Calculated properties

Within DFT-r2SCAN, LiAgCdSnSe4 (I-4) is found to have an E_form of -0.67 eV/atom.